DFT results

Task: estimate the DFT (PBE) result for GeSi₃TaTi [C2] (at 6 GPa).
Answer: D(E) averaged from about 0.2 eV below to about 0.2 eV above EF 0.257 states/eV per atom

Q: What does DFT (PBEsol) give for Co₂Mn [Fd-3m]?
A: The D(E) averaged from about 0.2 eV below to about 0.2 eV above EF is 1.103 states/eV per atom, the spin polarization near the Fermi level is -55.39 %, the G_VRH is 71.11 GPa, the E_VRH is 189.0 GPa, the elastic tensor component C11 is 244.7 GPa and the elastic tensor component C12 is 154.0 GPa.

When Au (Fm-3m) is measured, the shear modulus is 27.6 GPa (fcc, 293 K), the Young's modulus is 78 GPa (fcc), the C11 is 186 GPa (fcc) and the C12 is 162.98 GPa (single crystal, 296.5 K).
Task: estimate the DFT (PBE) result for Au [Fm-3m].
Answer: D(E) averaged from about 0.2 eV below to about 0.2 eV above EF 0.294 states/eV per atom, ⟨vF⟩ 13.23 10⁵ m/s, G_VRH 19.25 GPa, E_VRH 55.20 GPa, elastic tensor component C11 153.5 GPa and elastic tensor component C12 131.2 GPa

Q: What does DFT (PBEsol) give for PtPdNi2Si4 [Pm] (+1.5% uniaxial strain along [010])?
A: The D(E) averaged from about 0.2 eV below to about 0.2 eV above EF is 0.263 states/eV per atom.

Task: estimate the DFT (PBE) result for C₂LuNi [Amm2].
Answer: D(E) averaged from about 0.2 eV below to about 0.2 eV above EF 0.276 states/eV per atom and ⟨vF⟩ 3.922 10⁵ m/s

Task: estimate the DFT (PBE) result for Ge₄MnSe₂Te₃ [I4mm] (+2% uniaxial strain along [001], other dimensions held) (remark: doubtful).
Answer: D(E) averaged from about 0.2 eV below to about 0.2 eV above EF 0.082 states/eV per atom, spin polarization near the Fermi level 16.96 %, maximum local spin moment 4.250 μB and total energy per atom referenced to zero strain 1.930 meV/atom

Task: estimate the DFT-LDA result for Mn3GeC [Pm-3m].
Answer: D(E) averaged from about 0.2 eV below to about 0.2 eV above EF 0.734 states/eV per atom, spin polarization near the Fermi level -32.37 % and maximum local spin moment 1.223 μB

Q: What does DFT (PBEsol) give for N₃Ta₂Zr [I4/mmm]?
A: The D(E) averaged from about 0.2 eV below to about 0.2 eV above EF is 0.395 states/eV per atom.

Task: estimate the DFT (PBEsol) result for AlN₃Ta₂ [Immm] (at 8 GPa).
Answer: D(E) averaged from about 0.2 eV below to about 0.2 eV above EF 0.256 states/eV per atom

Task: estimate the BLYP result for RbLiAu2 [P4/mmm] (at 4 GPa).
Answer: D(E) averaged from about 0.2 eV below to about 0.2 eV above EF 0.177 states/eV per atom

Task: estimate the WC result for α-SiZr [Pnma].
Answer: D(E) averaged from about 0.2 eV below to about 0.2 eV above EF 0.264 states/eV per atom

Task: estimate the DFT-LDA result for GaSiV₆ [Pm-3].
Answer: D(E) averaged from about 0.2 eV below to about 0.2 eV above EF 1.624 states/eV per atom

Task: estimate the DFT-LDA result for CuI₂ [P4/mmm] (remark: doubtful).
Answer: D(E) averaged from about 0.2 eV below to about 0.2 eV above EF 0.586 states/eV per atom

Q: What does DFT (PBEsol) give for ScAgSn [P-62m]?
A: The D(E) averaged from about 0.2 eV below to about 0.2 eV above EF is 0.215 states/eV per atom.

Q: What does DFT (PBE) give for CNNbW [P3m1] (+1.5% biaxial strain in the (0001) plane)?
A: The D(E) averaged from about 0.2 eV below to about 0.2 eV above EF is 0.156 states/eV per atom, the ⟨vF⟩ is 3.152 10⁵ m/s, the total energy per atom referenced to zero strain is 11.36 meV/atom and the average in-plane normal stress (+ tensile, − compressive) is 11.01 GPa.

Q: What does DFT-LDA give for C₂SiTa [P6₃mc]?
A: The D(E) averaged from about 0.2 eV below to about 0.2 eV above EF is 0.354 states/eV per atom.